First-principles data

| Formula | Symmetry | System | Theory | Result |
|---|---|---|---|---|
| rhombohedral barium titanium nickel antimonide (BaTiNi2Sb2) | R3m | uniaxial [0001] strain of +2% | PBEsol+SOC | density of electronic states g(E) within roughly 0.2 eV on either side of the Fermi level 0.488 states/eV per atom |
| monoclinic Ta-Nb-Mo compound TaNbMo2 | P2/m | - | SCAN | density of electronic states g(E) within roughly 0.2 eV on either side of the Fermi level 0.656 states/eV per atom; average electron speed at the Fermi level 6.097 10⁵ m/s |